r²SCAN+U+rVV10 run on trigonal CrSrTlCl6 in P-31c, No. 163 finished: Cl NQCC (absolute value) = 22.8 MHz, highest nuclear quadrupole resonance frequency of chlorine = 11.7 MHz
r²SCAN+rVV10 run on monoclinic YLiNaCl5 in C2/c, No. 15 finished: Li NQCC (absolute value) = 0.026 MHz, highest nuclear quadrupole resonance frequency of lithium = 0.013 MHz, Vzz at the Y nucleus = -3.49 ×10²¹ V/m², asymmetry parameter of the electric field gradient at Y = 0.94
r²SCAN+rVV10 run on monoclinic Y6Sb2AsTe3 in C2/m, No. 12 finished: As NQCC (absolute value) = 14.9 MHz, highest nuclear quadrupole resonance frequency of arsenic = 7.50 MHz
r²SCAN run on orthorhombic CoSc2Si2 in Pbam, No. 55 finished: Co NQCC (absolute value) = 29.9 MHz, highest nuclear quadrupole resonance frequency of cobalt = 6.29 MHz, Vzz at the Si nucleus = 2.65 ×10²¹ V/m², asymmetry parameter of the electric field gradient at Si = 0.59
r²SCAN run on tetragonal Ru2CaSiP in I4mm, No. 107 finished: Ru NQCC (absolute value) = 58.7 MHz, highest nuclear quadrupole resonance frequency of ruthenium = 17.4 MHz, Vzz at the Si nucleus = 3.55 ×10²¹ V/m², asymmetry parameter of the electric field gradient at Si = 0.00, Vzz at the P nucleus = 3.09 ×10²¹ V/m², asymmetry parameter of the electric field gradient at P = 0.00
r²SCAN run on orthorhombic Ga5Ni2Sr in Immm, No. 71 finished: Ni NQCC (absolute value) = 2.07 MHz, highest nuclear quadrupole resonance frequency of nickel = 1.04 MHz
r²SCAN+rVV10 run on orthorhombic Ag2ZrCs2Po4 in C222, No. 21 finished: Zr NQCC (absolute value) = 1.66 MHz, highest nuclear quadrupole resonance frequency of zirconium = 0.494 MHz, Vzz at the Po nucleus = 31.6 ×10²¹ V/m², asymmetry parameter of the electric field gradient at Po = 0.92
r²SCAN run on tetragonal GaTi2ScC in P4/mmm, No. 123 finished: Ti NQCC (absolute value) = 84.4 MHz, highest nuclear quadrupole resonance frequency of titanium = 18.0 MHz, Vzz at the Ga nucleus = 1.45 ×10²¹ V/m², asymmetry parameter of the electric field gradient at Ga = 0.00, Ga NQCC (absolute value) = 6.01 MHz, highest nuclear quadrupole resonance frequency of gallium = 3.01 MHz
r²SCAN run on tetragonal MgBa2Si2O7 finished: Mg NQCC (absolute value) = 10.1 MHz, highest nuclear quadrupole resonance frequency of magnesium = 3.03 MHz, Vzz at the Si nucleus = 3.43 ×10²¹ V/m², asymmetry parameter of the electric field gradient at Si = 0.61
r²SCAN run on tetragonal GaSc2CaO in P4/mmm, No. 123 finished: Sc NQCC (absolute value) = 17.9 MHz, highest nuclear quadrupole resonance frequency of scandium = 3.54 MHz, Vzz at the Ga nucleus = 1.84 ×10²¹ V/m², asymmetry parameter of the electric field gradient at Ga = 0.00, Ga NQCC (absolute value) = 7.61 MHz, highest nuclear quadrupole resonance frequency of gallium = 3.80 MHz
r²SCAN run on hexagonal InPdTh in P-62m, No. 189 finished: In NQCC (absolute value) = 119 MHz, highest nuclear quadrupole resonance frequency of indium = 19.7 MHz
r²SCAN run on hexagonal Ir3Ni2Ca in P6/mmm, No. 191 finished: Ni NQCC (absolute value) = 3.08 MHz, highest nuclear quadrupole resonance frequency of nickel = 1.54 MHz